DFT results

K2Na4Be2O5 (space group P42/mnm), holes | r²SCAN + SOC (remark: The holes are so heavy that they may hop rather than move in bands, which the calculation assumes) | Seebeck coefficient S at T = 600 K and doping concentration 1e+18 cm⁻³: 817 uV/K | Seebeck coefficient S at T = 600 K and doping concentration 1e+19 cm⁻³: 619 uV/K | Seebeck coefficient S at T = 600 K and doping concentration 1e+20 cm⁻³: 420 uV/K | Seebeck coefficient S at T = 600 K and doping concentration 1e+21 cm⁻³: 216 uV/K
Fe1 Pt1 Sn2 Ta2 (space group I-42d) | r²SCAN | max. thickness-shear k²: 7.6 % | largest thin-film piezoelectric coefficient e31,f: 1.77 C/m2 | maximum piezoelectric energy-harvesting figure of merit (FOM): 10.9 GPa
B6 C1 (space group R-3m), p-type carriers | r²SCAN + SOC (remark: The undoped crystal's own electrons and holes change the coefficient by 10 μV/K or more up to 10²¹ per cm³ at 300 K, up to 10²¹ at 600 K and up to 10²¹ at 900 K, and the second set's often at heavier doping and lower temperature too. Those values hang on the overlap, and on giving electrons and holes the same relaxation time. r2SCAN can close a real gap) | peak τ-scaled power factor σS²/τ at room temperature: 22 ×10¹⁰ W/(m K² s) | peak τ-scaled power factor σS²/τ at 600 K: 34 ×10¹⁰ W/(m K² s) | peak τ-scaled power factor σS²/τ at 900 K: 33 ×10¹⁰ W/(m K² s)
S1 Se2 Y2 (space group Cmcm) | r²SCAN | calculated electronic band gap: 0.91 eV